With DFT (LDA), we obtain for the Ge_Mg^× defect (site 1 of 2) in rhombohedral GeMg2O6Ti [R3] (40-atom cell, chemical potentials of the pure elements) (remark: doubtful: it includes the strain energy of another functional's geometry) a ΔEf of 4.14 eV.
Calculations on the Zr_Ti^× defect in rhombohedral HfN4TiZr2 [R3m] (32-atom cell, chemical potentials of the pure elements) with PET-MAD-S 1.6 (machine-learned potential) yield a ΔEf of 0.03 eV.
With DFT-PBEsol, we obtain for a neutral Ta vacancy in TaNbN2 [Imm2] (36-atom cell, from the pure elements) a ΔEf of 4.06 eV.
Calculations on a neutral N vacancy (site 1 of 4) in GaAlN2 [Cm] (under -3.6% of biaxial strain in the (100) plane ({0001} on the underlying hexagonal axes), 32-atom cell, from the pure elements) with DFT-PBE yield a ΔEf of 4.18 eV.
Calculations on the V_N^× defect in anti-ReO3 Cu3N (32-atom host supercell, N-rich regime) with DFT-PBEsol yield a ΔEf of 1.19 eV.
Calculations on the V_K^× defect in monoclinic CrKO2 [C2/m] (32-atom cell, chemical potentials of the pure elements) with DFT-r2SCAN yield a ΔEf of 1.28 eV.
With PET-OMAD-S (machine-learned potential), we obtain for a neutral Ir vacancy in IrSn [P-3m1] (36-atom cell, Ir-rich) a ΔEf of 0.54 eV.
With DFT-PBE, we obtain for the V_As^× defect in trigonal AsIn3P2 [P3m1] (24-atom cell, chemical potentials of the pure elements) (remark: doubtful: it includes the strain energy of another functional's geometry) a ΔEf of 1.96 eV.
With DFT-PBE, we obtain for the V_O^× defect (3-fold site) in monoclinic HfO2 [P21/c] (24-atom host supercell, Hf-rich regime) a ΔEf of 1.14 eV.
With PET-MAD-S 1.6 (machine-learned potential), we obtain for the V_Si^× defect (site 2 of 5) in monoclinic Co3Ni2Si10 [C2/m] (45-atom cell, chemical potentials of the pure elements) a ΔEf of 2.04 eV.
Calculations on the V_Zn^× defect in body-centered tetragonal OZn (32-atom host supercell, Zn-rich regime) with DFT-PBE yield a ΔEf of 5.16 eV.
With DFT (LDA), we obtain for the V_Al^× defect (next to 4 As) in tetragonal Al3As2P [I-4m2] (30-atom cell, chemical potentials of the pure elements) a ΔEf of 4.31 eV.